* Cu2ZnSi0.375Ge0.625S4 (Pmn21), random alloy: r2SCAN meta-GGA mixing energy 0.8 meV/atom, interaction parameter 0.028 eV per shared site, density 4.27 g/cm³, volume above Vegard's law 0.0 %
* LaVxAs1−xO4 (x = 0.5) (P21/c), random alloy: r2SCAN meta-GGA mixing energy -0.1 meV/atom, interaction parameter -0.003 eV per shared site, density 5.29 g/cm³, volume above Vegard's law 0.0 %
* BaxSr1−xMoO4 (x = 0.1) (I41/a), random alloy: r2SCAN meta-GGA mixing energy 2.5 meV/atom, interaction parameter 0.167 eV per shared site, density 4.71 g/cm³, volume above Vegard's law 0.0 %
* Ta2V0.75Fe0.25O6 (P42/mnm), random alloy: r2SCAN+U mixing energy 0.0 meV/atom, interaction parameter 0.000 eV per shared site, density 8.11 g/cm³, volume above Vegard's law 0.0 %
* Nb2Ga0.75Sn0.25C (P63/mmc), random alloy: r2SCAN meta-GGA mixing energy -0.9 meV/atom, interaction parameter -0.020 eV per shared site, density 7.85 g/cm³, volume above Vegard's law -0.1 %
* Lu2TiSnO7 (Fd-3m), random alloy: r2SCAN meta-GGA mixing energy 4.5 meV/atom, interaction parameter 0.100 eV per shared site, density 7.95 g/cm³, volume above Vegard's law 0.4 %
* Cu2GeTe1.467S1.533 (Imm2), random alloy: r2SCAN+rVV10 mixing energy 43.7 meV/atom, interaction parameter 0.350 eV per shared site, density 5.51 g/cm³, volume above Vegard's law 0.1 %
* In6.25Ga0.75Te10 (R32), random alloy: r2SCAN+rVV10 mixing energy 1.6 meV/atom, interaction parameter 0.041 eV per shared site, density 5.58 g/cm³, volume above Vegard's law 0.1 %